{"formula": "F-covered Au(111) at a coverage of 3.4 F atoms/nm², starting from the clean surface", "case": "cell area 0.87 nm²", "xc": "r²SCAN+rVV10", "remark": "from a provisional projection", "mean ICOHP of the intact back bonds to Au before the modification (surface Au bonded to 1 F of the added atoms) [eV]": -0.68, "mean ICOHP of the intact back bonds to Au after the modification (surface Au bonded to 1 F of the added atoms) [eV]": -0.66}